Calculated properties

## reaction H2* + Cl* → HCl* + H* on Rh(111) precovered with 6.0 I per nm², 1.01 nm² cell
RPBE//rev-vdW-DF2 results
remark: not checked against measurements
ΔE of reaction with adsorbates at infinite separation: -0.01 eV

## a-TiO2 with an OH site density of 4.1 sites/nm², reaction O-H* + RuO4 → O-RuO3(OH)*, 1.46 nm² cell
HSE06-D3(BJ)//r2SCAN+rVV10 results
remark: not checked against measurements; its electronic state is in doubt; one patch of a glass that a learned potential made
adsorbed-product state energy with respect to the isolated reactants: 0.34 eV

## NCCN* dissociation to CCN* + N* at the (0001) surface of ruthenium
rev-vdW-DF2 results
remark: not checked against measurements
ΔE of reaction with adsorbates at infinite separation: -1.41 eV

## reaction Co(tmeda)Cl2* → CoCl2* + tmeda* on Al/Co-terminated CoAl(110), tmeda: tetramethylethylenediamine
rev-vdW-DF2 results
remark: this method puts whole depositions too far uphill
ΔE of reaction with adsorbates at infinite separation: -0.27 eV